Computed values

PBE0-D3(BJ) on r²SCAN+rVV10 geometries run on amorphous Nb2O5, reaction Nb-O + H2S → Nb-SH + H-O of one molecule with one Nb-O bond, at one 1.86 Å bond picked as typical, with the attacked Nb bonded to 6 O, and the leaving O to 2 Nb at an angle of 145° to the bond (remark: the same calculation in r2SCAN+rVV10 missed its lab check on reaction energies; a learned potential made the glass; other bonds change too; the search is unsure in glasses with a metal; the molecule splits at another bond first) finished: reaction energy relative to the gas-phase molecule and the pristine glass (negative = exothermic) = 0.84 eV
RPBE//rev-vdW-DF2 run on SiH₄* dissociation to SiH₃* and H* on the Co/Si-terminated CoSi(100) surface at a preadsorbed PF₃ coverage of 4.3 nm⁻², 1.17 nm² of surface per periodic cell (remark: not checked against measurements) finished: reaction energy with each species adsorbed separately = 0.12 eV
r²SCAN+rVV10//rev-vdW-DF2 run on reaction Ni(dmap)* → Ni(CH3N(CH3)CH2C(CH3)O)* + H* on Al-terminated NiAl(100), dmap: 1-dimethylamino-2-propoxide (remark: this method puts whole depositions too far uphill) finished: reaction energy with each species adsorbed separately = 0.29 eV
ωB97M-V//r²SCAN+rVV10 run on hydroxylated monoclinic HfO2(-111), with 2.3 terminal OH and 2.3 bridging OH per nm², reaction O-SiH2(NEt2)* + H2O → O-SiH2(OH)* + HNEt2 (co-reactant's ligand exchange; following O-H* + SiH2(NEt2)2 → O-SiH2(NEt2)* + HNEt2; the grafted Si is bonded to one O of the surface), 1.31 nm² cell (remark: not checked against measurements; the by-product is still bonded) finished: reaction energy from separated reactants to adsorbed products, before desorption = -0.54 eV, E_des (product) = 0.16 eV
RPBE//rev-vdW-DF2 run on SiH₂I₂(ads) → SiH₂I(ads) + I(ads) on TaSi₂(10-12) (Si termination, Si precoverage 11.8 nm⁻²), 1.53 nm² of surface per periodic cell (remark: not checked against measurements) finished: reaction energy with each species adsorbed separately = -1.33 eV
HSE06-D3(BJ)//r²SCAN+rVV10 run on surface-fluorinated monoclinic ZrO₂(-111) (F coverage: 18.0 atoms/nm²), ligand transfer F* + NbCl5 → Cl* + NbFCl4, which hands Cl to a top Zr atom (originally bonded to 5 F and 3 O), simulation cell with a 1.33 nm² cross-section parallel to the surface (remark: not checked against measurements; other bonds change too; the product has a lower form; the starting site has a lower form; the surface is metastable, as it has a lower form) finished: ΔE_rxn (separated reactants → separated products) = 0.90 eV, reaction energy of the product desorption step = 1.38 eV
r²SCAN+rVV10 run on Ta(110) with a terrace Cl coverage of 3.3 nm⁻², etch step *TaCl2 + *Cl → TaCl3(g) (the Ta is an adatom, and takes Cl from the terrace), simulation cell with a 1.23 nm² cross-section parallel to the surface (remark: not checked against measurements; other bonds change too) finished: net reaction energy after product desorption = 5.50 eV, energy of reaction to the adsorbed products, desorption energy not included = 0.20 eV, reaction energy of the product desorption step = 5.30 eV, ΔE_des of the volatile product from its most stable adsorbed configuration located = 5.21 eV
RPBE//rev-vdW-DF2 run on reaction H2* → 2 H* on Si-terminated MnP-type RhSi(011) (axes b < a < c) precovered with 18.9 F per nm², 1.58 nm² of surface per periodic cell (remark: not checked against measurements; the surface itself rearranges; the layer rearranges into a lower form than its reference; an adsorbed state may be short-lived; the layer has a lower arrangement that the search missed; may include a further rebuilding of the surface) finished: reaction energy with each species adsorbed separately = 7.42 eV
ωB97M-V//r²SCAN+rVV10 run on bare zinc-blende ZnS(110), etch step (*F)(*S)(*SH)ZnF → the surface without it + ZnF2(g) (ZnF2 leaving; once the site has reacted with 2 HF), 1.22 nm² cell (remark: not checked against measurements) finished: net reaction energy after product desorption = 1.55 eV
rev-vdW-DF2//r²SCAN+rVV10 run on Ge(111), with one H on each top Ge atom, etch step (*Ge)GeCl3 → *GeCl + GeCl2(g) (GeCl2 leaving), 1.25 nm² cell (remark: not checked against measurements) finished: E(adsorbed products) − E(reactants), before desorption = 0.33 eV
r²SCAN+rVV10//rev-vdW-DF2 run on the reaction HCOOH* → COOH* + H* on Ru(10-15) precovered with 1.2 chd per nm², 1.69 nm² cell, chd: 1,3-cyclohexadiene (remark: not checked against measurements) finished: reaction energy with each species adsorbed separately = -0.71 eV
optB88-vdW//rev-vdW-DF2 run on reaction HfCpCl* → Hf(Cp)* + Cl* on Hf/N-terminated HfN(100) (remark: this method puts whole depositions too far uphill) finished: reaction energy with each species adsorbed separately = 0.72 eV
HSE06-D3(BJ)//r²SCAN+rVV10 with a ωB97M-V cluster correction run on otherwise Cl-covered Si(001)-2×1, reaction F* + H* → HF(g) (recombinative desorption) at the two atoms of one dimer (Si-F and Si-H), 2.36 nm² cell (remark: not checked against measurements) finished: ΔE_rxn (to separated products) = 3.23 eV, E_adsorbed products − E_reactants, before desorption = 2.68 eV, energy cost of releasing the product molecule from the surface into the gas phase = 0.55 eV
optB88-vdW//rev-vdW-DF2 run on elementary step H₂* → 2 H* on the Si-terminated (112) surface of tetragonal WSi₂ bearing 7.2 preadsorbed F per nm², 1.24 nm² of surface per periodic cell (remark: not checked against measurements; the surface itself rearranges; may include a further rebuilding of the surface) finished: reaction energy with each species adsorbed separately = -0.41 eV
rev-vdW-DF2 run on loss of one F atom from adsorbed SiFI₃ to the Co/Si-terminated CoSi₂(110) surface, leaving SiI₃* and F* (remark: not checked against measurements) finished: reaction energy with each species adsorbed separately = -0.89 eV
rev-vdW-DF2 run on elementary step AlHCl* → AlCl* + H* on D0₂₃-type ZrAl₃(110) with Al termination (remark: this method puts whole depositions too far uphill) finished: reaction energy with each species adsorbed separately = 0.11 eV
optB88-vdW//rev-vdW-DF2 run on dissociation of adsorbed TaCl into adsorbed Ta and Cl on the Al-terminated Al₃Ta(110) surface precovered with 2.9 I per nm², 1.4 nm² of surface per periodic cell (remark: this method puts whole depositions too far uphill; an adsorbed state may be short-lived) finished: reaction energy with each species adsorbed separately = 0.11 eV
ωB97M-V//r²SCAN+rVV10 run on hydroxylated wurtzite ZnO(0001) with 5.6×10¹⁴ cm⁻² bridging OH groups, reaction O-H* + O-Zn(OH)* → (O)2Zn* + H2O (condensation; following O-H* + ZnMe2 → O-ZnMe* + CH4 and then O-ZnMe* + H2O → O-Zn(OH)* + CH4; the grafted Zn is bonded to one O and one OH of the surface), cell cross-section 1.08 nm² parallel to the surface (remark: not checked against measurements; the polar slab has an unscreened field) finished: reaction energy including product desorption, at the best site found = 1.92 eV
optB88-vdW//rev-vdW-DF2 run on reaction Al(CH3CH(CH2)CH3)Cl* → AlCl* + CH3CH(CH2)CH3* on Al/Cu-terminated η2-CuAl(001) (axes b < c < a) (remark: this method puts whole depositions too far uphill) finished: reaction energy with each species adsorbed separately = -0.04 eV
HSE06-D3(BJ)//r²SCAN+rVV10 run on OH-terminated amorphous SiO₂ (4.1 OH/nm²), reaction O-H* + O-Fe(C5H5)* → (O)2Fe* + CpH (later ligand exchange; following O-H* + FeCp2 → O-Fe(C5H5)* + CpH; the grafted Fe is bonded to one O and one OH of the surface), cell cross-section 1.45 nm² parallel to the surface (remark: not checked against measurements; its electronic state is in doubt; one patch of a glass that a learned potential made) finished: reaction energy including product desorption, at the best site found = 0.96 eV
optB88-vdW//rev-vdW-DF2 run on reaction AlH(acac)* → Al(acac)* + H* on Al/Cu-terminated θ-CuAl2(101), acac: acetylacetonate (remark: this method puts whole depositions too far uphill) finished: reaction energy with each species adsorbed separately = 0.53 eV
r²SCAN+rVV10 run on borosilicate glass with an atomic ratio B:Si = 4:15 (modeled as Si₃₀B₈O₇₂), reaction B-O + HCl → B-Cl + H-O of one molecule with one B-O bond, one typical scissile bond of 1.36 Å, first coordination shell of the attacked B: 3 O, of the leaving O: 1 B and 1 Si subtending 149° (remark: this method missed its lab check on reaction energies; the glass is a bond-switching model; the attacked bond doesn't fully break) finished: reaction energy relative to the gas-phase molecule and the pristine glass (negative = exothermic) = 0.46 eV
RPBE//r²SCAN+rVV10 run on GaAs(110) (clean surface), etch step (*As)2(*AsH)GaBr → the surface without it + GaBr(g) (GaBr leaving; once the site has reacted with 1 HBr), computational cell spanning 1.35 nm² in the surface plane (remark: not checked against measurements) finished: ΔE_r (final state: separated products) = 1.44 eV, energy required to desorb the volatile reaction product = 0.46 eV
optB88-vdW//rev-vdW-DF2 run on the reaction MoO2Br2* + Si* → MoO2Br* + SiBr* on Si-terminated Mo5Si3(110) (remark: this method puts whole depositions too far uphill) finished: reaction energy with each species adsorbed separately = -0.62 eV
RPBE//rev-vdW-DF2 run on BH₂OC(CH₃)(CHC(CH₃)(O))* → BHOC(CH₃)(CHC(CH₃)(O))* + H* on Rh(100) (remark: not checked against measurements; a lower, chelated state may have been missed; a bond is so stretched that an adsorbate may be little more than its pieces) finished: reaction energy with each species adsorbed separately = -0.31 eV
rev-vdW-DF2 run on C₂H₆* → 2 CH₃* on Pt(111) (remark: not checked against measurements) finished: reaction energy with each species adsorbed separately = -0.06 eV
ωB97M-V//r²SCAN+rVV10 run on five-coordinate site of α-AlF₃(01-12), ligand transfer F* + Ga(NMe2)3 → NMe2* + GaF(NMe2)2, which hands NMe2 to a top Al atom (originally bonded to 5 F), simulation cell with a 1.92 nm² cross-section parallel to the surface (remark: not checked against measurements) finished: E_rxn for the most stable form of the surface found, isolated reactants to isolated products = 0.43 eV
RPBE//rev-vdW-DF2 run on reaction AlH2(iPr-amd)* → AlH(iPr-amd)* + H* on Al-terminated Ni2Al3(10-11), iPr-amd: N,N'-diisopropylacetamidinate (remark: this method puts whole depositions too far uphill) finished: reaction energy with each species adsorbed separately = -0.50 eV
rev-vdW-DF2 run on the reaction cyclo[CH2CH2CH2CH2CH2]* → cyclo[CH2CH2CH2CH2CH]* + H* on Si/Ti-terminated Ti5Si3(0001) (remark: not checked against measurements; the program warned about an electronic state) finished: reaction energy with each species adsorbed separately = -2.00 eV
r²SCAN+rVV10 run on otherwise H-covered 3C-SiC(001)-2×1, reaction H(g) + F* → HF(g) (abstraction by a radical) at a surface Si atom, a neighbouring Si bears H, 1.52 nm² cell (remark: not checked against measurements) finished: ΔE_rxn from the separated reactants to the separated products = 0.31 eV
rev-vdW-DF2//r²SCAN+rVV10 run on TiN(111) surface with every next-layer N site occupied by NH, reaction N-H* + TiF4 → N-TiF3* + HF (first ligand exchange), cell cross-section 0.93 nm² parallel to the surface (remark: not checked against measurements) finished: ΔE_rxn from the separated reactants to the separated products = -0.23 eV, reaction energy from separated reactants to adsorbed products, before desorption = -0.49 eV, E_des (product) = 0.26 eV
rev-vdW-DF2//r²SCAN+rVV10 run on OH-terminated amorphous InGaZnO₄ (6.9 OH/nm²), reaction O-SnBr3* + H2O → O-SnBr2(OH)* + HBr (co-reactant's ligand exchange; following O-H* + SnBr4 → O-SnBr3* + HBr; the grafted Sn is bonded to three O of the surface), cell cross-section 1.16 nm² parallel to the surface (remark: not checked against measurements; one patch of a glass that a learned potential made; other bonds change too) finished: ΔE_rxn from the separated reactants to the separated products = 0.80 eV, reaction energy from separated reactants to adsorbed products, before desorption = 0.44 eV, E_des (product) = 0.36 eV